{"formula": "Hg4SSeTe2", "sg": "P3m1", "xc": "GGA-PBEsol", "VRH shear modulus G [GPa]": 13.27, "Young's modulus (Voigt–Reuss–Hill average) [GPa]": 36.33, "elastic constant C11 [GPa]": 64.22, "elastic constant C12 [GPa]": 40.01, "elastic constant C13 [GPa]": 32.87, "elastic constant C33 [GPa]": 77.19}
{"formula": "Nb2VZn", "sg": "P4/mmm", "xc": "GGA-PBEsol", "bulk modulus [GPa]": 172}
{"formula": "Co2RhAl3", "sg": "P4/mmm", "xc": "mBEEF", "volume [Å³/atom]": 11.8}
{"formula": "CaCu2SiS4", "sg": "I-42m", "case": "uniaxial [100] strain of +1.6%", "xc": "r2SCAN meta-GGA", "min. optical phonon freq. at Γ (imag. as negative) [1/cm]": 68.38, "ε∞ (isotropic average)": 6.173, "isotropically averaged refractive index n(λ → ∞)": 2.485}
{"formula": "Hf2ZrN", "sg": "Cmmm", "xc": "HSE06 hybrid DFT", "volume [Å³/atom]": 17.7}
{"formula": "Ga4AlAs3Sb2", "sg": "R3m", "xc": "HSE06 hybrid DFT", "volume [Å³/atom]": 25.3}
{"formula": "ZrTa2B", "sg": "C2/m", "xc": "GGA-PBEsol", "volume [Å³/atom]": 16.5}
{"formula": "Ag2HgSnSTe3", "sg": "Cm", "xc": "r2SCAN meta-GGA", "enthalpy of formation [eV atom⁻¹]": -0.21}
{"formula": "AlGa2B2P5", "sg": "Imm2", "xc": "HSE06 hybrid DFT", "volume [Å³/atom]": 16.5}
{"formula": "Sc2PSb", "sg": "P4/mmm", "xc": "TM", "volume [Å³/atom]": 21.7}
{"formula": "ZrO2 (zirconia)", "sg": "P42/nmc", "xc": "PET-MAD-S 1.6 (machine-learned potential)", "directionally averaged lattice thermal conductivity κL at room temperature [W/m-K]": 4.842, "phonon thermal conductivity perpendicular to the c-axis at room temperature [W/m-K]": 5.309, "phonon thermal conductivity along the c-axis at room temperature [W/m-K]": 3.909, "average lattice thermal conductivity of the isotopically pure crystal at room temperature [W/m-K]": 4.857, "measured": "thermal conductivity = 2.5 W/(m K) (tetragonal, ceramic, 293 K, Y2O3-stabilised (Y-TZP))"}
{"formula": "PbCdSn2Se4", "sg": "P2/m", "case": "-0.75% uniaxial strain along [100]", "xc": "GGA-PBEsol", "volume [Å³/atom]": 25.8}